At the ωB97M-V//r2SCAN+rVV10 level, Cl2 adsorbed on α-cristobalite SiO2(101) with 2.4 –OSi(CH3)3 and 2.4 –OH per nm² (coverage 0.61 per nm², reacted: split into CH3Cl (with CH3 from the surface, unbound) and Cl (on Si), 1 Cl-Cl bond opened) (remark: not checked against measurements; one of several forms of this termination; other products may be lower) shows an E_ads for reactive adsorption from the gas phase (negative if exothermic) of -2.66 eV.

At the transition-state theory on rev-vdW-DF2//r2SCAN+rVV10 level, the reaction Ru(EtCp)2 → C14H17Ru* + H* (by C-H scission, on the surface's metal atoms; Ru(EtCp)2 = bis(ethylcyclopentadienyl)ruthenium) at a full inhibitor layer of dichlorodimethylsilane (bound by SiMe2Cl2 → SiC2H6Cl* + Cl*; 1.7 per nm²), less one molecule per cell, on clean TiN(100) surface (at a gas pressure of 10 Pa, in a 1.78 nm² simulation cell) (remark: not checked against measurements; from a constrained structure, not a true saddle; its electronic state is in doubt; other bonds change too; with estimated vibrations) shows an Arrhenius activation energy referenced to the adsorbed state at 250 °C of 0.99 eV, a log10(k/s⁻¹) from the adsorbed state at 250 °C of 3.9 and a log10 of the reaction probability at 250 °C of -4.1.

According to PBE0-D3(BJ)//ωB97X-D3(BJ), the dissociative attachment process e + SeF6 → F + SeF5⁻ in the gas phase (remark: not checked against measurements) has a thermochemical threshold at 0 K of -1.57 eV.

According to PBEsol (partly with r2SCAN force constants) + T-matrix and Boltzmann transport, As on C's site in 3C-SiC [F-43m] (charge +1, no free-carrier scattering, 1e20 defects/cm³) (remark: the same calculation in r2SCAN missed its lab check on dopants that give free carriers; may not be converged in the phonon mesh) has a κ_lat at room temperature with the defects modeled as pure mass disorder of 218 W/m-K.

At the PBEsol ΔSCF on r2SCAN+rVV10 geometries level, an N atom (bonded to 2 C and Si, and to Ga of the surface) of intact adsorbed SiH3(NMe2) on amorphous InGaZnO4 with a surface OH density of 6.9 nm⁻² (surface coverage 0.86 nm⁻²) (remark: not checked against measurements; one small patch, and a learned potential made the glass; the surface is metastable, as it has a lower form; partly dissociated, with a bond stretched by over 18%) shows a core-level N 1s binding-energy shift (relative to N bonded to 2 C and Si in gaseous SiH3(NMe2)) of -0.77 eV.

At the CCSD(T)//ωB97X-D3(BJ) level, the gas-phase reaction e + ZnCl2(NH3) → ZnCl(NH3) + Cl⁺ + 2e (remark: not checked against measurements) shows a thermochemical threshold at 0 K of 17.61 eV.

According to HSE06 ΔSCF on r2SCAN geometries, a substitutional Mg impurity at the Al site complexed with a substitutional F impurity at the O site in corundum (aluminum(III) oxide) (charge 0, atom: O with 3 Al at 1.81 to 1.94 Å and 1 Mg at 1.93 Å, 1.9 Å from the defect) (remark: such values missed their lab check) has a ΔBE(O 1s) vs. defect-free bulk of -0.50 eV.

At the ωB97M-V/C-PCM//B3LYP-D4 level, the aqueous reaction Si(NH2)2F-NHSiH3 + HF2⁻ (Si–N scission, SiN_x cluster model) (plus 4 explicit H2O, etchant conc. 1 M, proceeding associatively) (remark: this method missed its lab check; probably overstates the barrier, as another protonated group would leave first; another path, with a much lower barrier, may be taken instead; ωB97M-V's Si-N barriers are far below those from measured etch rates) shows an activation free energy at 25 °C (largest rise from the reactants or any earlier minimum) of 44.3 kJ mol⁻¹ and a common logarithm of the transition-state theory (TST) rate per bond per second in 1 molar etchant at 25 °C of 5.0.

At the RPBE on r2SCAN geometries level, Re substituting for Al at the unstable stacking fault for 1/6[11-2] slip on (111) in Al (aluminium) [Fm-3m, no. 225] (remark: not checked against measurements; the reference site may not be converged) shows a ΔE_seg (site adjacent to the fault plane, nearest position, negative = segregation favored) of 0.228 eV and an E_seg at the most stable site near the fault, negative for binding of -0.042 eV.

According to r2SCAN+rVV10, the reaction Ru(PhEt)(Et-chd) → C16H21Ru* + H* (by C-H scission; Ru(PhEt)(Et-chd) = (1-ethyl-1,4-cyclohexadiene)(ethylbenzene)ruthenium) on bare W(110) surface (surface cell area 1.13 nm²) (remark: crowded by its periodic images) has a d_TS(C–H) of the bond cleaved in the reaction of 1.52 angstrom, a lower bound on ν_imag of the transition state of 1079 cm-1 and a zero-point correction to the activation energy measured from the separated reactants of -0.34 eV.

At the ωB97X-D3(BJ) level, gaseous ZnCl(OMe)⁻ (doublet, anion of: chloro(methoxo)zinc) shows a Hirshfeld partial charge on zinc of 0.05 e, a Hirshfeld partial charge on chlorine of -0.51 e, a methoxo ligand charge (Hirshfeld) of -0.54 e, a Zn Hirshfeld spin population of 0.84, a Cl Hirshfeld spin population of 0.09 and a Hirshfeld α − β electron population of the CH3O fragment of 0.07.

At the ωB97X-D3(BJ) level, gaseous GaCl2(NMe2)⁺ (doublet, cation of: dichloro(dimethylamido)gallium) shows a zero-point vibrational energy of 2.281 eV.

According to r2SCAN+rVV10, a free-standing (101) film of 4 cation layers cut from polar orthorhombic (Pca21) HfO2 (polar axis c, with 1 × (F⁻ added on the positive face and O replaced by F on the negative face) per 36 Å² cell) (remark: not checked against measurements) has a polar displacement ratio u_mid/u_bulk (mid-film component along u_bulk) of 95 %, an abs. IP polar displacement, cations vs. anions, film center of 0.166 angstrom and a cation off-centring towards the positive face, measured relative to the anions at the film centre of 0.220 angstrom.

According to r2SCAN+rVV10, C2H6 on (2×1) Si0.5Ge0.5(100) with the dimer dangling bonds saturated by hydrogen, one H per dimer atom (molecular adsorption, coverage 0.82 nm⁻²) (remark: one random arrangement of the alloy) has a nearest nonbonded approach of adsorbate H to surface H of 2.43 angstrom, a largest change in C-H bond length on adsorption of 0.002 angstrom and a largest Δd(C-C) on adsorption of -0.001 angstrom.

According to transition-state theory on optB88-vdW//r2SCAN+rVV10, the reaction O-[C4H12NSi]* + Hf(NMe2)4 → O-Hf(NMe2)3* + [C4H12NSi]NMe2 (Hf(NMe2)4 = tetrakis(dimethylamido)hafnium) at a full inhibitor layer of bis(dimethylamino)dimethylsilane (bound by SiMe2(NMe2)2 + H* → SiC4H12N* + C2H7N; 1.4 per nm²) on Cu2O(100) with 5.6 bridging OH per nm² (a model of copper's native oxide) (1.43 nm² cell, gas at 10 Pa) (remark: not checked against measurements; a higher saddle may lie on the way; an unconfirmed saddle; other bonds change too; with estimated vibrations) has a log10 of the net rate per site in s⁻¹ at 150 °C, ignoring competing reactions of -13.7, a log10 of the net rate per site in s⁻¹ at 250 °C, ignoring competing reactions of -12.2 and a log10 of the net rate per site in s⁻¹ at 350 °C, ignoring competing reactions of -11.0.

According to r²SCAN, wurtzite Al0.67Sc0.33N co-doped with Ca (2.08% of cation sites) and Hf (2.08% of cation sites) (no applied stress, one SQS realization with cell contents Al30Sc16HfCaN48, uniformly poled (one domain)) (remark: not checked against measurements) has a C11 of 300 GPa, a C12 of 146 GPa, a C13 of 130 GPa, a C33 of 202 GPa and a C44 of 100 GPa.